Calculated properties

Calculations on monoclinic Fe7IrO12 (space group C2/m, monoclinic) with PBE+U yield a magnetization M of 1.55 μ_B/atom.

With PBEsol, we obtain for rhombohedral Al3InMg2O8 (space group R-3m, rhombohedral) an electron band mass of 0.34 m_0.

With PBE, we obtain for AlTaO4 (space group P-4m2) (on the lattice of ScTaO4) an average nearest-neighbour interatomic distance of 1.954 angstrom and an average Al-site bond length (4 nearest neighbors) of 1.961 angstrom.

Calculations on a 2D sheet of S3Se4TeZr4 with PBE (remark: doubtful) yield a CBM depth below vacuum of 5.20 eV.

Calculations on GaBNP (space group P3m1) with LDA yield a calculated E_g of 0.00 eV.

With PBE, we obtain for a 2D sheet of TaTe4W a formation energy of -0.23 eV per atom.

With PBE, we obtain for cubic cesium copper trichloride (space group Pm-3m, cubic) (remark: doubtful) a Voigt–Reuss–Hill shear modulus of 18.08 GPa, an isotropic Young's modulus in the Voigt–Reuss–Hill (VRH) scheme of 45.90 GPa, a second-order elastic constant C11 of 50.56 GPa, a second-order elastic constant C12 of 24.45 GPa, a second-order elastic constant C44 of 22.49 GPa and a ν_VRH of 0.269.

Calculations on rutile ruthenium dioxide with PBEsol yield a DOS near E_F (about ±0.2 eV) of 0.573 states/eV per atom.